The Zn–Zn complex (Zn_{Al}–Zn_{Al}) in alpha-alumina (R-3c) (charge -1, spin 1/2, about C1 symmetry, nucleus: Al with 6 O at 1.86 to 1.97 Å, 1.86 Å from the atom with the most spin) was studied in DD-PBE0 on HSE06 geometries (remark: HSE06, which gave the structure, may spread the hole too far; the isotropic part lacks core polarization), where its isotropic ²⁷Al hyperfine coupling a equals -15.0 MHz and its axial ²⁷Al hyperfine coupling b (A∥ = a + 2b) equals 0.74 MHz.
Within r2SCAN on HSE06 geometries, the Hf–S complex (Hf_{Al}–S_{N}) in wurtzite aluminum nitride (P6_3mc) (charge +1, spin 1/2, about Cs symmetry, nucleus: Al with 4 N at 1.86 to 1.96 Å, 2.83 Å from the atom with the most spin) (remark: the isotropic part lacks core polarization) is found to have an isotropic ²⁷Al hyperfine coupling a of 21.1 MHz and an axial ²⁷Al hyperfine coupling b (A∥ = a + 2b) of 0.49 MHz.